Simulation summary

Calculations on a regular Si-Si bond with added H and OH near the interface of SiO2 on Si(001) (model 3) (1.6 Å into the Si from interface 1) with TASK (remark: one site in one model; shallow levels aren't counted; a lower structure may be missing; its depth differs with its charge) yield a most stable charge state over the full Si bandgap of 0.00 e.
With HISS, we obtain for substitutional P on a threefold-coordinated Si site with three Si neighbors near the Si$_2$N$_2$O/Si(001) interface (1.0 Å into the Si from interface 2) (remark: one site in one model; shallow levels aren't counted) a most stable charge state over the full Si bandgap of 0.00 e.
With HISS, we obtain for a Si dangling bond (backed by three Si) with added NH2 near the interface of Al2O3 on Si(001) (0.9 Å into the Si from interface 1, the upper (001) face of Si against Al2O3) (remark: one site in one model; shallow levels aren't counted; a lower structure may be missing; the passivant also bonds to other atoms; its depth differs with its charge) a most stable charge state over the full Si bandgap of 0.00 e.
Calculations on interstitial B near the interface of HfO2/SiO2 on Si(001) (model 2) (0.0 Å into the amorphous SiO2 from interface 3, the second interface of SiO2 with HfO2, bonded to 2 O at charge +3, bonded to 2 Hf + 1 O at charge -1) with HSE06 (remark: one site in one model; shallow levels aren't counted; includes a wider rearrangement of the stack; the defect moves or rebonds away from this site; its depth differs with its charge) yield a most stable charge state over the full Si bandgap of 1 e.
With r2SCAN, we obtain for B_Si + H near the Si$_3$N$_4$/Si(001) interface (0.7 Å into the Si from interface 1) (remark: one site in one model; shallow levels aren't counted; includes a wider rearrangement of the stack) a most stable charge state over the full Si bandgap of 0.00 e.
With HISS, we obtain for an N dangling bond (backed by two Si) with added OH near the interface of Si4O5N2 on Si(001) (4.5 Å into the amorphous Si4O5N2 from interface 2) (remark: one site in one model; shallow levels aren't counted; a lower structure may be missing) a most stable charge state over the full Si bandgap of 0.00 e.